When one impact of a neutral 25 eV Ar atom on H-passivated Si(111) (one H per top Si) after 7.8 per nm² of H-to-F exchange (at normal incidence onto a 0 K slab, aimed 0.1 Å from the highest Si, flight line 0.10 Å from F (1.6 Å above the top) and 0.10 Å from Si (at the top), depth below the top host atom, heights above it negative) is calculated with r²SCAN molecular dynamics (remark: one trajectory, not a mean), the depth of the projectile (at 1.2 fs) is -4.83 Å, the depth of the projectile (at 7.1 fs) is -4.18 Å, the depth of the projectile (at 13 fs) is -3.54 Å, the depth of the projectile (at 20.5 fs) is -2.86 Å, the depth of the projectile (at 21.9 fs) is -2.78 Å and the depth of the projectile (at 51.2 fs) is -2.59 Å.

When the band of the Hf-N stretch of N bonded to two C and Hf (mixed with the rock of CH3 bonded to N; symmetric N-C stretch of CH3 bonded to N; one mode per cell) at the reacting site after the step Hf(NMe2)4 → Hf(NMe2)3* + NMe2* on p(2×2) buckled-dimer reconstruction of clean Ge(100) (supercell cross-section 1.3 nm²) is calculated with PBEsol (remark: not checked against measurements; another conformer than in r2SCAN+rVV10; the product may have lower forms), the infrared intensity (per cell, field normal to the surface) is 0.1 km/mol.

We ran HSE06 on N on O's site next to Ti on Mg's site in MgO (Fm-3m) (charge +2, spin 1/2, about C2v symmetry, nucleus: O with 6 Mg at 2.09 to 2.16 Å, 2.91 Å from the atom with the most spin, mean of 2 alike) and found that its principal ¹⁷O hyperfine value (smallest in size) is -1.10 MHz, its principal ¹⁷O hyperfine value (middle in size) is -1.10 MHz, its principal ¹⁷O hyperfine value (largest in size) is -29.3 MHz and its core-polarization part of the isotropic ¹⁷O hyperfine coupling is 7.76 MHz.

We ran HSE06 on r²SCAN geometries on an O atom (neighbours Ga at 1.80 Å (which has 4 O), Zn at 1.88 Å (4 O), Zn at 2.03 Å (5 O); 2.35 Å from the defect) at interstitial H (charge -1; as H on metal; nearest metals Ga at 1.6 Å, Zn at 1.7 Å, Zn at 2.8 Å, Ga at 3.1 Å and Zn at 3.4 Å) in amorphous ternary oxide containing gallium and zinc in a mole ratio of 1 to 2 (remark: such values missed their lab check; a learned potential made the glass; usually not the lowest form at this charge; includes a lasting rearrangement of the glass) and found that its quadrupole coupling C_Q of ¹⁷O is 5.11 MHz and its field-gradient asymmetry η is 0.67.

We ran RPBE//r²SCAN+rVV10 on the reaction O-SiH2Me* + H2O → O-SiHMe(OH)* + H2 (co-reactant's ligand exchange; following O-H* + SiH3Me → O-SiH2Me* + H2; the grafted Si is bonded to one O of the surface) on amorphous SiO2 with 4.1 OH per nm² (1.45 nm² cell) (remark: r2SCAN+rVV10 missed its lab check on barriers; one patch of a glass that a learned potential made) and found that its activation barrier (from the adsorbed state) is 1.43 eV, its transition-state energy (relative to the separated reactants) is 1.17 eV and its reverse barrier (from the adsorbed products) is 2.21 eV.

When Sb on Al's site in Al3Sc (Pm-3m) is calculated with r²SCAN (remark: not checked against measurements), the solution energy (against bulk Sb and bulk Al) is 0.90 eV.

When Sr on Hf's site next to Ta on Hf's site in HfO2 (Pca21) (charge -2, spin 1/2, about C1 symmetry, nucleus: Hf with 7 O at 2.04 to 2.26 Å, 3.46 Å from the atom with the most spin) is calculated with HSE06 (remark: the electron may be partly the host's own), the net spin on the atom (in its Voronoi cell) is 0.005 electrons and the net d spin on the atom (in its PAW sphere) is 0.004 electrons.

When an interstitial O atom paired with an Al vacancy in Al3Zr intermetallic (Pm-3m, No. 221) is calculated with RPBE + defect scattering theory (remark: not checked against measurements; probably only metastable against splitting into two defects), the residual resistivity in the dilute limit is 14.7 μΩ cm per at.%.

When Os on C's site in V2AlC (P63/mmc) is calculated with RPBE on r²SCAN geometries (remark: not checked against measurements), the solution energy (against bulk Os and diamond) is 5.90 eV.

We ran optB88-vdW//rev-vdW-DF2 on the reaction Ru(acac)3* → Ru(acac)2* + acac* on Al-terminated RuAl(100) precovered with 4.3 C2H5 per nm² (1.61 nm² cell, acac: acetylacetonate) (remark: the same calculation in rev-vdW-DF2 missed its lab check on clean surfaces' barriers; a lower path may have been missed; only an estimate, as no saddle converged) and found that its activation barrier from the adsorbed reactant is 1.89 eV and its energy of the transition state relative to the gas-phase reactant is 0.59 eV.

We ran r²SCAN on a regular Hf atom (as a self-trapping site) near the interface of HfO2/SiO2 on Si(110) (d = 1.8 Å on the amorphous HfO2 side of interface 3 (second SiO2/HfO2 interface), coordinated by 5 O) (remark: one site in one model; shallow levels aren't counted) and found that its stable charge across the gap of Si is 0.00 e.

When the SiH2N(CH3)2–H bond-breaking step SiH3N(CH3)2* → SiH2N(CH3)2* + H* on Si-terminated CoSi2(111) with 3.6 CO nm⁻² preadsorbed (cell cross-section 1.12 nm^2) is calculated with rev-vdW-DF2, the Si-H distance in the transition state (breaking bond) is 1.57 Å, the magnitude of the transition state's imaginary frequency (rigid slab) is 237 cm-1, the net Bader charge on the adsorbate in the transition state is -0.16 e and the zero-point correction to the forward barrier is -0.02 eV.